- MoP (#187), chlorine interstitial, p(HCl) = p(H2) = 1 bar, assuming no compound formation: r²SCAN+rVV10 on rescaled r²SCAN geometries (remark: not checked against measurements) log10 of the chlorine solubility (atoms per host atom) at 100 °C -104.1, log10 of the chlorine solubility (atoms per host atom) at 400 °C -60.3, log10 of the chlorine solubility (atoms per host atom) at 800 °C -39.9
- Ta_1 on clean ZrN(100), unreacted with the surface: r²SCAN+rVV10 (remark: this method missed its lab check) atomic binding energy to the surface, referenced to the atom in vacuum (positive if bound) 4.81 eV
- bare α-Al2O3(0001), Si atom (bonded to 2 F, and to O of the surface) of intact adsorbed SiF2, coverage 0.73 per nm²: PBEsol ΔSCF on r²SCAN+rVV10 geometries (remark: its lab check passed, but had no case like this; partly dissociated, with a bond stretched by over 18%; at best metastable, as a reacted form is lower) Si 2p3/2 core-level binding energy (CLBE, from the surface's pre-adsorption vacuum level, aligned to one measured peak) 107.37 eV
- pristine β-Si3N4(0001), S atom (in F2S; bonded to 2 F, and to 2 N of the surface) of reacted SF6 (split into F2S (on N) and 4 × F (on Si)), surface coverage 0.67 nm⁻²: PBEsol ΔSCF on r²SCAN+rVV10 geometries (remark: not checked against measurements; the surface is metastable, as it has a lower form; other products may be lower) shift in S 2p3/2 core ionisation energy relative to sulfur attached to 6 F in SF6 gas -5.07 eV
- In in place of one N atom 4.8 Å below the N-terminated ε-TaN(10-11) surface: r²SCAN+rVV10 on rescaled rev-vdW-DF2 geometries (remark: the same calculation in rev-vdW-DF2 missed its lab check on pure metals; metastable, as a structure with a displaced host atom lies over 1 eV lower) ΔE_sub, N replaced by In, references gaseous InH3 − 3/2 H2 (for In) and gaseous NH3 − 3/2 H2 (for N) 9.15 eV
- the reaction N2H4* → 2 NH2* on Ir(211) precovered with 1.6 (MeCp) per nm², 1.82 nm² cell: optB88-vdW//rev-vdW-DF2 (remark: not checked against measurements) reaction energy with each species adsorbed separately -2.51 eV
- amorphous In-Ga-Zn oxide (In:Ga:Zn = 1:3:2), O atom (bonded to 2 Ga and 1 Zn; 4.00 Å from the defect) at an O vacancy holding two H (charge 0; as two H on metals; the missing O was bonded to 1 Ga and 3 Zn; nearest metals Zn at 1.7 Å, Zn at 2.0 Å, Ga at 2.3 Å, Zn at 2.9 Å and Ga at 3.2 Å): r2SCAN (remark: such values missed their lab check; a learned potential made the glass) electric quadrupole coupling constant C_Q of the O-17 nucleus 5.89 MHz, asymmetry parameter η of the electric field gradient tensor 0.44
- non-crystalline In–Ga–Zn oxide with [In]:[Ga]:[Zn] = 3:2:1, Ga atom (bonded to 4 O and 1 H; to 4 O without the defect; 1.92 Å from the defect) at interstitial H (charge -1; as H on metal; nearest metals Ga at 1.7 Å, Ga at 1.9 Å, Ga at 2.8 Å, Ga at 2.9 Å and In at 3.3 Å): LAK on r²SCAN geometries (remark: such values missed their lab check; a learned potential made the glass; usually not the lowest form at this charge) NQCC C_Q for Ga-71 15.8 MHz
- Si2W (#139), zirconium on the silicon site: r2SCAN (remark: not checked against measurements; may not be converged with the cell's size) Zr impurity formation energy, referenced to bulk Zr and bulk Si 2.36 eV
- fluorinated β-phase Ga2O3(010) with 11.6 F per square nanometre, ligand transfer F* + SiF3Cl → Cl* + SiF4, which hands Cl to a top Ga atom (originally bonded to 3 F and 2 O), 1.37 nm² supercell: r²SCAN+rVV10 (remark: the ligand ends on another atom; the surface is metastable, as it has a lower form) ΔZPE of reaction (separated reactants → separated products) 0.01 eV
- 4H-CSi, beryllium-fluorine pair (Be_Si–F_i), 4H polytype, charge 0, spin 1/2, on the hexagonal site of Si, about Cs symmetry, nucleus: Si with 4 C at 1.88 to 1.89 Å, 4.54 Å from the atom with the most spin: r²SCAN on HSE06 geometries (remark: the isotropic part lacks core polarization) ²⁹Si isotropic hyperfine coupling constant -9.22 MHz, ²⁹Si anisotropic hyperfine parameter b (with A∥ = a + 2b) -1.80 MHz
- cubic O3Y2 (#206), copper on the yttrium site, charge +1, spin 1/2, on the Y site with 6 O at a mean 2.28 Å, about C1 symmetry, nucleus: O with 1 Cu at 1.90 Å and 3 Y at 2.29 to 2.41 Å, 3.09 Å from the atom with the most spin: HSE06 ¹⁷O hyperfine coupling (Axx + Ayy + Azz)/3 -2.31 MHz, ¹⁷O dipolar hyperfine coupling T (A∥ = a_iso + 2T) -3.34 MHz, nuclear quadrupole coupling constant of ¹⁷O -7.02 MHz, ηQ 0.22, atomic spin population (Voronoi partitioning) 0.018 electrons, p contribution to the site's PAW-sphere spin magnetisation 0.017 electrons
- dimerized Si0.5Ge0.5(100)-(2×1) with all dimer atoms singly capped by hydrogen, etch step (*Ge)2(*SiH)Ge• + HBr(g) → (*Ge)2(*SiH)GeBr + H(g) (the dangling bond taking Br from HBr), cell area 1.22 nm²: r²SCAN+rVV10 (remark: its k-points omit Γ, so the gap may be too wide; one random arrangement of the alloy) E_HOMO − E_vac of the slab before reaction -4.99 eV, vacuum-aligned LUMO level of the starting slab -4.10 eV, E_HOMO − E_vac of the slab (after the step, any gaseous product desorbed) -5.38 eV, vacuum-aligned lowest unoccupied level of the product slab, free of gaseous products -3.71 eV
- H-terminated Ge(111) (one H per surface Ge atom), etch step (*Ge)GeF3 + HF(g) → *GeH + GeF4(g) (HF breaking the last Ge-Ge back bond), cell area 1.25 nm²: r²SCAN+rVV10 (remark: its k-points omit Γ, so the gap may be too wide) vacuum-aligned lowest unoccupied level of the product slab, free of gaseous products -3.20 eV
- C (Fd-3m), Be on C's site next to interstitial H, net spin 1 μB at charge 0 and 0 μB at charge -1: HISS configuration-coordinate difference ΔQ between the q = 0 and q = -1 equilibrium geometries 0.51 amu^½ Å, largest single-atom relaxation between charge states 0 and -1 0.12 Å
- HfC (Fm-3m), dissolved Au, rich limits set by the pure elements or spontaneous vacancies, ignoring other compounds: RPBE on r²SCAN geometries (remark: the same calculation in r2SCAN missed its lab check) Hf-rich equilibrium activation enthalpy of diffusion via V_C, with its most stable site as the zero of energy 3.51 eV, equilibrium activation energy Q for diffusion via C vacancies in the C-rich limit, measured from its lowest-energy site 4.64 eV
- AlN2Ti (#141), rhenium on the aluminum site, alloy with an ordered atomic arrangement: r2SCAN (remark: not checked against measurements) Re impurity formation energy, referenced to bulk Re and bulk Al 2.71 eV
- thermal ALD of Pt on Pt(111) from Pt(CH3)2(CO)2, then H2, doses: 10 Pa for 2 s then 100 Pa for 10 s, with 5 s purges: a mean-field microkinetic model on rev-vdW-DF2 (worse than guessing on published processes) (remark: this model missed its lab check; the model has no sink for the precursor's carbon, so any that stays limits growth; saturation is unsure, as dense layers rebuild the surface; self-limited growth) net Pt deposition per ALD cycle at 200 °C 7.5 atoms/nm², net Pt deposition per ALD cycle at 300 °C 5.7 atoms/nm², net Pt deposition per ALD cycle at 400 °C 5.0 atoms/nm²
- a shorted capacitor of polar (Pca21) Hf0.5Zr0.5O2 (001) between O-ended IrO2(100) electrodes, 8 cation planes thick, ordered alloy, rutile IrO2 strained to fit the film, abrupt single-domain model, polarization counted from cubic fluorite, with 1/2 O added and 1/2 H added for each outermost cation at its top interface, polarized toward the top interface: RPBE on r²SCAN+rVV10 geometries (remark: not checked against measurements; sensitive to spin) electric field in the film perpendicular to the interfaces (positive in the polarisation direction) 0.7 MV/cm
- aqueous-phase reaction [Hf(OH)2(H2O)6]²⁺ + C4H6O5 → [Hf(C4H4O5)(H2O)5]²⁺ + 3 H2O, ligand, in any protonation state: L-malate: ωB97M-V/SMD//B3LYP-D4 with 12 explicit outer waters (remark: not checked against measurements, and ωB97M-V/SMD's mean absolute error on binding constants is 2.5 log units) logarithm of the equilibrium constant (log_10 K) at 25 °C 5.6, standard Gibbs free energy of reaction at 25 °C -32.0 kJ mol⁻¹
- C on Ga's site with added H near the interface of Si3N4 on the polar faces of GaN, Si3N4/GaN interface 1, gallium-polar (0001) orientation of the GaN, 3.7 Å into the GaN: r2SCAN (remark: one site in one model; the passivant doesn't stay bonded at the defect; not checked against measurements) hydrogen binding energy (positive when bound, relative to the free atom) for a charge-conserving reaction at q = +2 4.23 eV, hydrogen binding energy (positive when bound, relative to the free atom) for a charge-conserving reaction at q = +1 2.96 eV, binding energy (BE) relative to gas-phase atomic H (EF − E_VBM = 0 in GaN, positive means bound) 4.23 eV, energy released on binding a free H atom with the Fermi level in the middle of the GaN band gap 3.37 eV
- short-circuited Zr(0001)/wurtzite ZnO(0001)/Zr(0001) capacitor, 8 cation layers, hexagonal close-packed Zr strained to fit the film, single ferroelectric domain: RPBE on r²SCAN+rVV10 geometries (remark: not checked against measurements; an interface reacted; sensitive to the k-mesh; a band edge is near the Fermi level in r2SCAN+rVV10, so carriers may spill into the film) electric field in the film perpendicular to the interfaces (positive in the polarisation direction) -0.4 MV/cm
- bare Ag(111), band of the antisymmetric deformation of CH3 bonded to Si (mixed with the antisymmetric deformation of CH3 bonded to N; 6 modes per cell) at the reacting site after the step SiMe3(NMe2) → SiMe3* + NMe2*, 1.2 nm² cell: PBEsol (remark: such values missed their lab check in r2SCAN+rVV10; the product may have lower forms) intensity-weighted ⟨ν̃_harm⟩ 1368 cm^-1
- C on Si's site near the interface of nitrided SiO2 on the polar faces of 4H-SiC, 1.1 Å into the 4H-SiC from interface 2, the C face, (000-1), of 4H-SiC against nitrided SiO2, at a site bonded to 2 C + 2 N: TASK (remark: one site in one model; includes a wider rearrangement of the stack; its rebonding leaves an atom further out short of a bond; not converged with the cell's size; the same calculation in HSE06 missed its lab check) E(+2/+1) − EV in terms of the 4H-SiC valence band edge 0.64 eV